Calculated properties

Crystal  Space group  Case  expt.  Method  Remark  Result
CdZnIn4O8  F-43m  -  -  PBE  doubtful  hole mass (harmonic mean over directions) 3.748 m_e
Ge3Si7  Cm  +1.2% uniaxial strain along [100]  Si0.70Ge0.30 (alloy, amorphous): optical gap = 1.5 eV (film, hydrogenated amorphous alloy)  HSE06@PBE  -  computed band gap 1.0 eV